Computed values

formula; case; theory; remark; result
a-Si2N2O whose surface holds 1.7 NH2, 3.4 OH and 3.4 NH per nm²; Al atom (bonded to 3 C, and to O of the surface) of intact adsorbed AlMe3, coverage 0.85 per nm²; PBEsol ΔSCF on r²SCAN+rVV10 geometries; "its lab check passed, but had no case like this; one small patch, and a learned potential made the glass; the surface is metastable, as it has a lower form; its calibration, in a metal, may not carry over"; binding energy Eb of the aluminum 2p3/2 level with respect to the vacuum level of the surface without adsorbates (calibrated to one measured line) 77.09 eV
bare Mo(110); Al atom (bonded to C and 2 Cl, and to 2 Mo of the surface) of intact adsorbed AlMeCl2, coverage 0.89 per nm²; PBEsol ΔSCF on r²SCAN+rVV10 geometries; "its lab check passed, but had no case like this; its calibration, in a metal, may not carry over; at best metastable, as a reacted form is lower"; EB(Al 2p3/2) (EF = 0, calibrated to one experimental line) 73.17 eV
bare (10-10) face of AlN; "surface Al atom (bonded to 3 N, and to F of the adsorbate; 0.2 Å above the adsorbate-free surface's top heavy atom) beside reacted MoF6 (split into F4Mo (on Al and N) and 2 × F (on Al)), coverage 1.08 per nm²"; PBEsol ΔSCF on r²SCAN+rVV10 geometries; "its lab check passed, but had no case like this; its calibration, in a metal, may not carry over; other products may be lower"; binding energy Eb of the aluminum 2p3/2 level with respect to the vacuum level of the surface without adsorbates (calibrated to one measured line) 77.29 eV
NH2-terminated α-cristobalite SiO2(101) (4.9 NH2/nm²); "Al atom (in C4H10AlO; bonded to O and C, and to 2 N of the surface) of the adsorbed product of the step N-H* + AlMe2(OiPr) → N-AlMe(OiPr)* + CH4, coverage 0.61 per nm²"; PBEsol ΔSCF on r²SCAN+rVV10 geometries; "its lab check passed, but had no case like this; one of several forms of this termination; the surface is metastable, as it has a lower form; its calibration, in a metal, may not carry over; the product may have lower forms"; binding energy Eb of the aluminum 2p3/2 level with respect to the vacuum level of the surface without adsorbates (calibrated to one measured line) 77.46 eV
clean α-Al2O3(0001); Al atom (bonded to 3 N, and to 3 O of the surface) of intact adsorbed Al(NMe2)3, coverage 0.73 per nm²; PBEsol ΔSCF on r²SCAN+rVV10 geometries; "its lab check passed, but had no case like this; partly dissociated, with a bond stretched by over 18%; its calibration, in a metal, may not carry over"; binding energy Eb of the aluminum 2p3/2 level with respect to the vacuum level of the surface without adsorbates (calibrated to one measured line) 79.55 eV